DFT results

Crystal  Symmetry  System  Functional  Remark  Isotropic component of the ¹⁷⁷Hf hyperfine tensor [MHz]  ¹⁷⁷Hf anisotropic hyperfine parameter b (A∥ = a + 2b) [MHz]
monoclinic hafnium oxide  P2₁/c  carbon-sulfur pair (C_{O}–S_{O}), charge -1, spin 1/2, on the O site with 4 Hf at a mean 2.20 Å and the O site with 3 Hf at a mean 2.08 Å, about C1 symmetry, nucleus: Hf with 6 O at 2.09 to 2.21 Å and 1 S at 2.42 Å, 4.55 Å from the atom with the most spin  DD-PBE0 on HSE06 geometries  this charge is never the stable one; the isotropic part lacks core polarization  72.5  5.48